At the r²SCAN level, nitrogen-site silicon in B1 yttrium nitride (1 out of 27) shows a lattice parameter a of 4.933 Å, an average bond length at the dopant site (6 nearest neighbors) of 2.640 Å and a lattice volume change on a per-atom basis of 2.319 %.

According to r2SCAN+D3(BJ), Cl replacing S (Cl_S) (next to 3 Hf) in HfTaS2Se2 (P3m1) (1/8 substitution) has a lattice parameter a of 3.547 Å, a unit-cell parameter c of 12.19 Å, an average bond length at the dopant site (3 nearest neighbors) of 2.625 Å and a lattice volume change on a per-atom basis of -0.122 %.

At the r²SCAN level, W2NbTiN4 (Pmm2) shows a lattice parameter a of 2.837 Å, a b-axis length of 2.894 Å and a unit-cell parameter c of 9.987 Å.

According to r²SCAN, orthorhombic In$_{2}$GaAs$_{2}$Sb (Pmm2) has a lattice parameter a of 4.310 Å, a b-axis length of 4.325 Å and a unit-cell parameter c of 18.42 Å.